At the rev-vdW-DF2 level, the elementary step AlHI* + * → AlI* + H* on NiAl(100) with Al termination (remark: this method puts whole depositions too far uphill) shows a ΔE_rxn (species adsorbed separately) of -0.32 eV.
According to r2SCAN meta-GGA, an O atom (neighbours Ga at 1.81 Å (which has 3 O), Ga at 1.85 Å (4 O), Zn at 1.92 Å (3 O); 2.54 Å from the defect) at an O vacancy (charge 0; the missing O was bonded to 3 Ga and 1 Zn; nearest metals Ga at 1.6 Å, Ga at 1.7 Å, Ga at 2.1 Å, Zn at 2.4 Å and Ga at 3.1 Å) in gallium zinc oxide (amorphous, 1 Ga per 2 Zn) (remark: such values missed their lab check; a learned potential made the glass) has a ¹⁷O QCC (C_Q) of 5.95 MHz and an electric field gradient asymmetry parameter of 0.27.
According to GGA-PBEsol, the band of the bend of OH bonded to three Hf (mixed with the twist of NH2 bonded to two Hf; the lower in wavenumber of 2 such; one mode per cell) at the reacting site after the step N-H* + HfCl4 → N-HfCl3* + HCl on aminated monoclinic HfO₂(001) with 3.8 bridging NH₂ and 3.8 bridging OH per square nanometre (simulation cell of 1.1 nm²) (remark: not checked against measurements; the product may have lower forms) has a surface-normal component of the infrared intensity per cell of 1.4 km/mol.
According to harmonic transition-state theory on optB88-vdW//rev-vdW-DF2, CH₃CH₂OH* decomposition to CH₃CHOH* + H* over Rh(111) in the presence of coadsorbed ethylcyclopentadienyl (EtCp) at 1.9 nm⁻² (A = 1.57 nm²) (remark: the same calculation in rev-vdW-DF2 missed its lab check on clean surfaces' barriers) has a log10 k_fwd (s⁻¹) at 200 °C of 5.9, a log10 k_fwd (s⁻¹) at 300 °C of 7.0, a log10 k_fwd (s⁻¹) at 400 °C of 7.8 and a log10 of the reverse rate coefficient in s⁻¹ per surface site at 300 °C, for unit coverages of the reacting species of 7.4.